DFT results

formula; space group; theory; ΔHf [eV per atom]; experimental value
CdS; R3m, no. 160; r2SCAN meta-GGA; -0.83; CdS (ZnS type): formation enthalpy = -162 kJ/mol